1. Si vacancy near the interface of SiO2 on Si(001) under 1.5% biaxial tension, 7.6 Å into Si from interface 1, 4-fold Si-coordinated site: TASK (remark: one site in one model; one charge is only metastable; the same calculation in HSE06 missed its lab check) +2/+1 trap level above the silicon valence band edge -0.61 eV, +1/0 trap level above the silicon valence band edge -0.11 eV
2. an O vacancy near the interface of HfO2 on Si(001), 1.0 Å into the amorphous HfO2 from interface 2, the lower (001) face of Si against HfO2, at a site bonded to 1 Hf + 1 Si: HSE06 (remark: one site in one model; this method missed its lab check) +1/0 trap level above the silicon valence band edge 0.04 eV, depth of the (+1/0) transition level below the Si conduction band edge 1.09 eV, Fermi level above the amorphous HfO$_{2}$ VBM at which charge states +1 and 0 have equal formation energy 2.87 eV, conduction band minimum of amorphous HfO$_{2}$ minus the (+1/0) charge transition level 2.68 eV